According to r²SCAN+rVV10+SOC, Cu_Sn^{×} (site 2 of 3) in trigonal Ni2Au3CuSn6 in P-3m1 (36-atom supercell, elemental reference states) (remark: doubtful: it includes the strain energy of another functional's geometry) has an energy of formation of 1.42 eV.